r2SCAN+rVV10 gives Al2Br8InTl (P-1) (remark: doubtful: it includes the strain energy of another functional's geometry) a ΔH_mix relative to TlAlBr4 (C2/m) and InAlBr4 (C2/m) of 0.185 meV/atom.